Calculated properties

At the r2SCAN + SOC level, electrons in ZnH2Se2O8 (P21/c) shows a maximum PF/τ at 300 K of 3.0 ×10¹⁰ W/(m K² s), a maximum PF/τ at 600 K of 8.3 ×10¹⁰ W/(m K² s) and a maximum PF/τ at 900 K of 15 ×10¹⁰ W/(m K² s).